1. hexagonal intermetallic Zr$_{5}$Ir$_{3}$ (P6$_{3}$/mcm), zirconium-site hafnium (8-fold site), site fraction 1/20: r2SCAN+SOC density of states N(E) averaged over approximately E$_{F}$ ± 0.4 eV 0.818 states/eV per atom
2. monoclinic MgAl$_{2}$GeO$_{6}$(110) surface (C2/c), 12.5 Å thick: r²SCAN (remark: doubtful: it includes the strain energy of another functional's geometry) surface formation energy 1.13 J/m2
3. tetragonal intermetallic MgLaCu$_{2}$Al(100) surface (I$\bar{4}$m2), 8.3 Å thick: GGA-PBEsol surface formation energy 1.17 J/m2
4. GaBNP, gallium-site germanium in a sheet, site fraction 1/8: r²SCAN ΔE$_{sub}$ 1.85 eV
5. monoclinic ordered HfS$_{1.2}$Se$_{0.8}$ (C2/m): r2SCAN+rVV10 orientationally averaged effective hole mass (harmonic average) 0.322 m_e
6. monoclinic ordered Zr$_{0.5}$Ti$_{0.5}$Se$_{2}$ (C2/m), neutral titanium-on-zirconium antisite, vs. pure elements, 36 atoms/cell: rVV10 defect formation energy 0.68 eV
7. intermetallic CoPtCuAl$_{5}$, slab model of the (110) surface, around 8 Å in thickness: MS-PBEl (remark: doubtful) vacuum work function 4.59 eV
8. Y5Ge3 (P63/mcm), Co substituting for Ge, 8.33% Co: r²SCAN unit-cell parameter a 8.457 Å, c 6.449 Å, average distance from the impurity site to the 11 nearest atoms 3.158 Å, change in average atomic volume -0.521 %
9. tetragonal Ba$_{2}$LaRuS$_{5}$O (I4mm): SevenNet-l3i5 (machine-learned potential) (remark: not the ground state) highest zone-center phonon frequency of the computed cell 851.5 1/cm
10. tetragonal intermetallic PtIn$_{5}$ (I4/mcm): optPBE-vdW (remark: doubtful) density of states N(E) averaged over approximately E$_{F}$ ± 0.4 eV 0.275 states/eV per atom
11. Cu2SnTe3 (Imm2), (010) surface, 19.3 Å film: WC vacuum work function 4.46 eV
12. trigonal cesium lithium chromium bromide (Cs$_{2}$LiCrBr$_{6}$) (P$\bar{3}$m1): PBEsol+DMFT largest long-lived d-shell local moment in the paramagnetic state 3.163 Bohr magnetons, max. d-shell μ$_{inst}$ 3.332 Bohr magnetons
13. cubic SrTiO3 (Pm-3m), Se substituting for Ti, 1 in 8: r²SCAN unit-cell parameter a 3.920 Å, change in average atomic volume 0.999 %
14. PtNiCu2 (I-4m2), neutral Pt vacancy, 32-atom cell: r²SCAN mean outward relaxation of the nearest neighbours around the defect -0.052 Å, maximum host-atom displacement 0.108 Å
15. trigonal ordered Cd$_{0.625}$Zn$_{0.375}$S (P3m1): r²SCAN unit-cell parameter a 4.011 Å, c 26.59 Å
16. MgCoNi2C (P4/mmm), neutral Co-on-Ni antisite, 30-atom cell, from the pure elements: MACE-MPA-0 (machine-learned potential) defect formation energy 0.18 eV
17. trigonal discandium carbide (Sc$_{2}$C) (P$\bar{3}$m1), carbon-site silicon, site fraction 1/9: r²SCAN density of states N(E) averaged over approximately E$_{F}$ ± 0.4 eV 0.767 states/eV per atom
18. rhombohedral intermetallic MgScAu$_{4}$Al$_{2}$ (R$\bar{3}$m), neutral gold vacancy (next to 4 Al, 6 Au, 1 Mg and 3 Sc), 32-atom supercell: HSE density of states N(E) averaged over approximately E$_{F}$ ± 0.4 eV 0.308 states/eV per atom
19. trigonal BaTaSbO$_{6}$ (P312): r²SCAN electron effective mass m* 0.60 m_e
20. tetragonal intermetallic Sc$_{2}$Ni$_{9}$Ga (P4/mmm), nickel-site copper (site 3 of 4), site fraction 1/36: r2SCAN+rVV10 (remark: doubtful: it includes the strain energy of another functional's geometry) ΔE$_{sub}$ 0.16 eV
21. orthorhombic intermetallic HfVMo$_{14}$ (Cmmm), neutral molybdenum vacancy (site 6 of 6), vs. pure elements, 32 atoms/cell: MACE-MPA-0 (machine-learned potential) defect formation energy 2.92 eV
22. lanthanum monoantimonide (LaSb), slab model of the (110) surface, t ≈ 15 Å, outermost La atoms replaced with Lu: PBEsol+SOC density of states N(E) averaged over approximately E$_{F}$ ± 0.2 eV 0.573 states/eV per atom
23. rhombohedral intermetallic MgPt$_{2}$Zn$_{2}$Ga$_{2}$ (R$\bar{3}$m), platinum-site palladium, site fraction 1/8: rev-vdW-DF2 density of states N(E) averaged over approximately E$_{F}$ ± 0.4 eV 0.270 states/eV per atom
24. ScHfN2 (P63/mmc), C substituting for N, 1 in 16: r2SCAN+D3(BJ) density of states N(E) averaged over approximately E$_{F}$ ± 0.4 eV 0.246 states/eV per atom